unsupported 8-cation-layer HfO2 (112) slab cleaved from the tetragonal P42/nmc phase, indexed on a 3.6 × 3.6 × 5.2 Å cell, with 1 × (O added as a peroxide) on each face per 36 Å² cell; HSE06 on r2SCAN+rVV10 geometries (remark: not checked against measurements; the k-mesh can miss a band edge); ionisation energy (face with the higher vacuum level) 7.74 eV; ionisation energy (face with the lower vacuum level) 6.60 eV; electron affinity (face with the higher vacuum level) 3.39 eV; electron affinity (face with the lower vacuum level) 2.26 eV; computed band gap (counting any surface states) 4.34 eV
aqueous cleavage of the Al-O bond of Al(OH)2(H2O)-OSi(OH)3 (a cluster model of a silicate of Al) by HF2⁻ with NH4⁺, 3 further explicit waters, etchant at 1 mol/L, its parts already together, a path on which the metal first binds the new group; ωB97M-V/C-PCM//B3LYP-D4 (remark: this method missed its lab check; the change with temperature is unreliable; the metal has fewer neighbors than in many solids, so may react far more easily than its film; the metal may hold too few waters; ωB97M-V's barriers on metals are below measured ones; forms with a further bridge, which can be much lower, were left out); log10 of the Eyring rate per bond in s⁻¹ (80 °C, 1 mol/L of preassociated etchant) 3.0
hydroxylated α-Al2O3 (0001) facet with bridge-bonded OH at a surface concentration of 15.3/nm², surface O atom (bonded to H and 2 Al, and to Zn of the adsorbate; donating 2 H bonds to O; level with the adsorbate-free surface's top heavy atom; one of 2 alike) beside the adsorbed product of the step O-H* + ZnEt2 → O-ZnEt* + C2H6, coverage 0.73 per nm²; r2SCAN on r2SCAN+rVV10 geometries (remark: the product may have lower forms); Bader charge of O (ground state) -1.51 e; Bader charge of O (with the core hole, counting its charge) -0.95 e; range of the initial-state O 1s shifts over the like atoms (highest less lowest) 0.31 eV
aqueous conversion of [MoO2(OH)2(H2O)] (distorted trigonal bipyramidal, singlet) to [MoO2(OH)2(H2O)2] (octahedral, singlet), balanced by liquid water; PBE0-D3(BJ)/SMD//B3LYP-D4 with no outer waters (remark: not checked against measurements); standard Gibbs energy change at 25 °C 14.3 kJ/mol
surface reaction SiF2I2* → SiFI2* + F* on the Si-terminated MnP-type RhSi(011) surface (axes b < a < c); rev-vdW-DF2 (remark: this method missed its lab check; the path may rise further; only an estimate, as no saddle converged; further bonds break past the saddle); activation barrier from the adsorbed reactant 0.17 eV; energy of the transition state relative to the gas-phase reactant -0.53 eV
the gas-phase dissociative ionization e⁻ + MgCl(SH) → MgCl⁺ + SH + 2 e⁻; ωB97M-V//ωB97X-D3(BJ) (remark: not checked against measurements); thermochemical threshold energy at 0 K 11.22 eV
H–N bond scission in NH* to give H* and N* on Si-terminated hexagonal MoSi2(10-11); rev-vdW-DF2; N-H distance in the transition state (breaking bond) 1.56 Å; magnitude of the transition state's imaginary frequency (rigid slab) 1352 cm-1; net Bader charge on the adsorbate in the transition state -1.77 e; zero-point correction to the forward barrier -0.18 eV
hcp Ru(10-10) roughened by 0.75 monolayer of its own atoms on random lattice sites, mean of 2 samples, cut with its top layer 0.78 Å above the next, 92 Å² surface cell; DFT-r2SCAN (remark: not checked against measurements); fraction of reflected electrons that keep their in-plane wavevector 0.36; fraction of electrons reflected into another band 0.57
bare (100) face of TiN, reaction HfCl4 → HfCl3* + Cl* at a full inhibitor layer of trimethoxy(propyl)silane (bound by Si(nPr)(OMe)3 → SiC5H13O2* + CH3O*; 1.7 per nm²), 1.78 nm² cell; rev-vdW-DF2//r2SCAN+rVV10 (remark: not checked against measurements; from a constrained structure, not a true saddle); transition-state energy (relative to the separated reactants) -1.35 eV; shift of the transition-state energy by the inhibitor (inhibited less uninhibited surface, each at its best site) 0.32 eV
β-Si3N4(0001) bearing 6.0 NH2 groups and 6.0 NH groups per nm², reaction N-H* + SiH3(NSi2H6) → N-SiH2(NSi2H6)* + H2 (first ligand exchange), 1.50 nm² cell; transition-state theory on ωB97M-V//r2SCAN+rVV10 with a CCSD(T) cluster correction (remark: r2SCAN+rVV10 missed its lab check on barriers); log10 of the rate of crossing the barrier in s⁻¹ (from the gas at 1 Torr, per free site, 100 °C) -13.1; log10 of the rate of crossing the barrier in s⁻¹ (from the gas at 1 Torr, per free site, 200 °C) -10.6; log10 of the rate of crossing the barrier in s⁻¹ (from the gas at 1 Torr, per free site, 300 °C) -8.9; log10 of the rate of crossing the barrier in s⁻¹ (from the gas at 1 Torr, per free site, 400 °C) -7.7; log10 of the rate constant of crossing the barrier in s⁻¹ (from the adsorbed state, 100 °C) -7.4; log10 of the rate constant of crossing the barrier in s⁻¹ (from the adsorbed state, 200 °C) -3.6
zinc-blende boron nitride, boron self-interstitial, in its lowest form at each charge; DFT-HSE06 (remark: not checked against measurements); change in formation energy at a hydrostatic volume change of -1.5% (charge 0) 471 meV; change in formation energy at a hydrostatic volume change of +1.5% (charge 0) -461 meV; change in formation energy at -2% biaxial strain in the (001) plane in the most favourable orientation (charge 0) 597 meV; change in formation energy at +2% biaxial strain in the (001) plane in the most favourable orientation (charge 0) -1143 meV; change in formation energy at -1% strain under uniaxial stress along [110] in the most favourable orientation (charge 0) 106 meV; change in formation energy at +1% strain under uniaxial stress along [110] in the most favourable orientation (charge 0) -297 meV
He–Pb pair (neutral atoms, isolated), lowest electronic state found, relative to the separate atoms; scalar-relativistic CCSD(T) (remark: not checked against measurements; lacks spin-orbit coupling, which matters here); interaction energy (0.6 Å apart) 169.3 eV; interaction energy (0.7 Å apart) 104.4 eV; interaction energy (0.8 Å apart) 66.60 eV; interaction energy (0.9 Å apart) 43.06 eV; interaction energy (1 Å apart) 28.05 eV; interaction energy (1.1 Å apart) 18.40 eV
clean copper (111) surface, reaction [C4H10N]* + HfCl4 → Cl* + [C4H10N]HfCl3 at a full inhibitor layer of butylamine (bound by BuNH2 → C4H10N* + ½ H2; 6.1 per nm²), less one molecule per cell,, 1.48 nm² cell; r2SCAN+rVV10 (remark: not checked against measurements; the top may be a constrained point on the way into the layer); transition-state energy (relative to the separated reactants) 0.08 eV
product complex of the gas-phase silylation Cu(iPr-amd) + Si2H6 → Cu(SiH3) + SiH3N(C(CH3)(NCH(CH3)2))(CH(CH3)2), singlet; iPr-amd: N,N'-diisopropylacetamidinate; PW6B95-D3(BJ)//ωB97X-D3(BJ) (remark: not checked against measurements); enthalpy at 298 K relative to the separated reactants -169.2 kJ/mol
zinc-blende ZnSe (F-43m), interstitial Ni; DFT-r2SCAN; distance from the Ni atom to its nearest neighbour, Se (charge +2) 2.42 Å; distance from the Ni atom to its nearest neighbour, Se (charge +1) 2.34 Å
rutile TiO2, (110) film strained 25% of the way to the lattice of WO2, space group Imma, the ideal rutile cell's axes a ≤ b; PBEsol on r2SCAN+rVV10 geometries (remark: this method missed its lab check); optical permittivity along a 7.08; optical permittivity along b 7.08; optical permittivity along c 8.71
missing O atom near the interface of amorphous La2O3 with amorphous HfO2, 3.5 Å into the amorphous La2O3 from interface 2, at a site bonded to 4 La, Fermi level at the VBM of amorphous La2O3, against O2 molecules; DFT-r2SCAN (remark: one site in one model; a lower electronic state wasn't relaxed; includes a wider rearrangement of the stack; not converged with the cell's size; not checked against measurements); formation energy (charge 0) 6.41 eV
gaseous InH2(OMe), name: dihydrido(methoxo)indium; B2GP-PLYP-D3(BJ)//ωB97X-D3(BJ) (remark: not checked against measurements); vertical ionization energy 9.66 eV; adiabatic ionization energy 8.82 eV; vertical electron affinity 0.07 eV; adiabatic electron affinity 0.62 eV; anion vertical detachment energy 1.47 eV
P21/c Hf0.5Zr0.5O2 co-doped with 6.25% Gd and 6.25% Sc on the cation sublattice, charge-compensated by vacancies on 3.12% of O sites, stress-free, one quasi-random Hf14Zr14Gd2Sc2O62 cell; DFT-r2SCAN (remark: not checked against measurements); mean optical permittivity 4.57
Rh(CH2CHCH2)(CO)2(a) → Rh(CO)2(a) + CH2CHCH2(a), RhAl(110), Al/Rh termination; rev-vdW-DF2; Rh-C distance in the transition state (breaking bond) 2.81 Å; magnitude of the transition state's imaginary frequency (rigid slab) 48 cm-1; net Bader charge on the adsorbate in the transition state -1.56 e; zero-point correction to the forward barrier -0.11 eV
the reaction AlH3Cl* → AlH3* + Cl* on Al-terminated γ-TiAl(110); rev-vdW-DF2 (remark: this method puts whole depositions too far uphill; a bond is so stretched that an adsorbate may be little more than its pieces); reaction energy (each species adsorbed separately) 0.59 eV
amorphous 3:2:1 indium-gallium-zinc oxide, In atom (bonded to 6 O at 2.06 to 2.28 Å), defect-free, quenched sample 1; DFT-r2SCAN (remark: such values missed their lab check, which had only other elements; a learned potential made the glass); quadrupole coupling C_Q of ¹¹⁵In 199 MHz; field-gradient asymmetry η 0.84
gaseous RuFCl3, name: trichlorofluororuthenium; CCSD(T)//ωB97X-D3(BJ) (remark: not checked against measurements; a ground state's spin is unsure); vertical ionization energy 9.89 eV; adiabatic ionization energy 9.87 eV; vertical electron affinity 2.88 eV; adiabatic electron affinity 4.46 eV
bilayer of GaSe-type Ga2SSe (Se-Ga-Ga-S from the bottom) on H-MoTe2 in AbA CaaC stacking, sites lettered from the bottom, anions in capitals, strained to a common lattice; r2SCAN+rVV10 (remark: not checked against measurements); valence band maximum relative to the vacuum above (at K) -5.291 eV; share of the valence band maximum on layer 1 from the bottom 100 %; share of the valence band maximum on layer 2 from the bottom 0.00 %; conduction band minimum relative to the vacuum above (at K) -4.260 eV; share of the conduction band minimum on layer 1 from the bottom 100 %; share of the conduction band minimum on layer 2 from the bottom 0.00 %
clean molybdenum (110) surface, reaction [C6H5N]H* + ZnEt2 → [C6H5N]ZnEt* + C2H6 (ZnEt2 = diethylzinc) at a full inhibitor layer of aniline (bound by aniline → C6H6N* + ½ H2; 2.6 per nm²), 1.54 nm² cell, gas at 10 Pa; transition-state theory on rev-vdW-DF2//r2SCAN+rVV10 (remark: not checked against measurements; its electronic state is in doubt; with estimated vibrations); log10 of the net rate per site in s⁻¹, ignoring competing reactions (150 °C) -10.7; log10 of the net rate per site in s⁻¹, ignoring competing reactions (250 °C) -8.6; log10 of the net rate per site in s⁻¹, ignoring competing reactions (350 °C) -7.2
the aqueous equilibrium [Sn(C2H3N3)(H2O)3]²⁺ ⇌ [Sn(C2H3N3)(OH)(H2O)2]⁺ + H⁺, ligand, in any protonation state: 1,2,4-triazole; ωB97M-V/SMD//B3LYP-D4 with no outer waters and a literature proton hydration energy (remark: this method missed its lab check; the method's mean absolute error on like measurements is 4.1 log units); pKa at 25 °C -0.9; standard Gibbs energy of reaction at 25 °C -5.0 kJ/mol
InGaZnO4 (amorphous, quench rate = 270 K/ps), O atom (of a hydroxyl; neighbours Ga at 1.85 Å (which has 4 O), In at 2.21 Å (5 O); H at 0.967 Å; 0.97 Å from the defect) at interstitial H (charge +1; as a hydroxyl; nearest metals Ga at 2.5 Å, In at 2.7 Å, Zn at 3.0 Å, In at 3.2 Å and Ga at 3.6 Å), 1 eV broadening, energy scale calibrated to ZnO's measured peak; r2SCAN with half a core hole (remark: not checked against measurements; a learned potential made the glass); peak cross-section of the O K-edge absorption (1st of 3 peaks) 0.97 Mb; peak cross-section of the O K-edge absorption (2nd of 3 peaks) 1.22 Mb; peak cross-section of the O K-edge absorption (3rd of 3 peaks) 1.23 Mb
substitutional N at the O site in a-InGaZnO with In:Ga:Zn = 5:1:3, at an O site originally bonded to Zn at 2.06 Å, In at 2.09 Å, In at 2.12 Å, In at 2.46 Å; DFT-r2SCAN (remark: a learned potential made the glass; not checked against measurements, and a related check on crystals missed; a single hole may be bound too weakly; one site in one model); transition level below conduction band (+1/0) 0.66 eV; transition level below conduction band (0/-1) 0.13 eV; transition level above valence band (+1/0) 0.31 eV; transition level above valence band (0/-1) 0.83 eV
clean (111) facet of Cu2O, ordered monolayer of the phosphonic acid C11H25O3P (R-PO(OH)2 → RPO3H* + H*, R = undecyl, H* on a surface anion); r2SCAN+rVV10 on rev-vdW-DF2 geometries (remark: this kind of calculation missed its lab check; a non-stoichiometric surface may be more stable; at one density or more, not every molecule is bonded to the surface; at one density or more, protons moved, so the layer isn't quite the equation's product; at one density or more, includes a rearrangement of the surface); packing density with the lowest energy per molecule (out of 3.23 and 4.84) 3.23 molecules/nm²
decomposition of adsorbed CHCHCC to adsorbed CHCHC and adsorbed atomic carbon on Al-terminated Al3Ti(110); rev-vdW-DF2 (remark: this method missed its lab check); activation barrier from the adsorbed reactant 1.31 eV
monoclinic HfO2 (P21/c) with uncompensated O vacancies on 3.12% of O sites, stress-free, Hf32O62 cell; DFT-PBEsol (remark: not checked against measurements); shortest edge of the pseudocubic cell 5.091 Å; middle edge of the pseudocubic cell 5.175 Å; longest edge of the pseudocubic cell 5.260 Å
adsorbate-free Ir(111), O atom (bonded to O, and to Ir of the surface; one of 2 alike) of intact adsorbed O3, coverage 0.98 per nm²; r2SCAN ΔSCF on r2SCAN+rVV10 geometries (remark: at best metastable, as a reacted form is lower); core-level O 1s binding energy (from the Fermi level, calibrated to one measured line) 530.56 eV